Calculations on MgHg3Se4 [C2/m] with HSE06 yield a mass per unit volume of 7.913 g/cm^3, a ⟨dNN⟩ of 2.607 Å, a unit-cell parameter a of 13.91 Å, a unit cell dimension b of 4.072 Å, a c of 7.078 Å and an angle β between the conventional lattice vectors a and c of 99.69 deg.
Calculations on Mg2HfGeO6 [R3] (R3 ordering, 23% unlike pairs) with HSE06 yield a mass per unit volume of 6.257 g/cm^3, a ⟨dNN⟩ of 1.930 Å, a unit-cell parameter a of 5.168 Å and a c of 27.24 Å.
With r²SCAN+D3(BJ), we obtain for Re4S5Se2Te [P3m1] a mass per unit volume of 8.547 g/cm^3, a ⟨dNN⟩ of 2.445 Å, a unit-cell parameter a of 3.279 Å, a c of 24.85 Å and a mean Re-site bond distance (CN = 6) of 2.462 Å.
With HSE06, we obtain for Ca4SbS2Cl [I4/mmm] a mass per unit volume of 3.020 g/cm^3, a ⟨dNN⟩ of 2.968 Å, a unit-cell parameter a of 5.937 Å, a c of 11.91 Å and a mean Sb-site bond distance (CN = 6) of 2.973 Å.
With r2SCAN, we obtain for La4PdAuSn8 [Cm] a mass per unit volume of 7.744 g/cm^3, a ⟨dNN⟩ of 2.894 Å, a unit-cell parameter a of 9.063 Å, a unit cell dimension b of 9.021 Å, a c of 9.755 Å and an angle β between the conventional lattice vectors a and c of 103.4 deg.
Calculations on Zn2AlNS2 [Cmc2_1] with PBEsol yield a mass per unit volume of 4.091 g/cm^3, a ⟨dNN⟩ of 2.052 Å, a unit-cell parameter a of 10.83 Å, a unit cell dimension b of 6.177 Å, a c of 5.723 Å and a mean S-site bond distance (CN = 4) of 2.339 Å.
With r2SCAN, we obtain for Ti3Ru4Ni2Al3 [P3m1] a mass per unit volume of 7.685 g/cm^3, a ⟨dNN⟩ of 2.565 Å, a unit-cell parameter a of 4.238 Å and a c of 10.37 Å.
Calculations on In2Cu2Sn3 [I4/mmm] with r2SCAN yield a mass per unit volume of 7.779 g/cm^3, a ⟨dNN⟩ of 2.938 Å, a unit-cell parameter a of 3.180 Å, a c of 30.09 Å and a mean Cu-site bond distance (CN = 12) of 2.961 Å.
Calculations on La2Mn2Al2C [C2/m] with r2SCAN yield a mass per unit volume of 5.153 g/cm^3, a ⟨dNN⟩ of 2.367 Å, a unit-cell parameter a of 11.62 Å, a unit cell dimension b of 4.276 Å, a c of 7.545 Å and an angle β between the conventional lattice vectors a and c of 128.7 deg.
Calculations on Ce2GaAl4Si [Amm2] with r2SCAN yield a mass per unit volume of 5.085 g/cm^3, a ⟨dNN⟩ of 2.785 Å, a unit-cell parameter a of 4.497 Å, a unit cell dimension b of 6.311 Å, a c of 11.18 Å and a mean Ce-site bond distance (CN = 12) of 3.149 Å.
With PBEsol, we obtain for LaGaSn [P6/mmm] a mass per unit volume of 7.000 g/cm^3, a ⟨dNN⟩ of 2.902 Å, a unit-cell parameter a of 4.635 Å, a c of 8.347 Å and a mean La-site bond distance (CN = 14) of 3.505 Å.
With r2SCAN, we obtain for W3ReMn8 [P3m1] a mass per unit volume of 13.54 g/cm^3, a ⟨dNN⟩ of 2.427 Å, a unit-cell parameter a of 4.661 Å, a c of 7.671 Å and a mean Re-site bond distance (CN = 16) of 2.762 Å.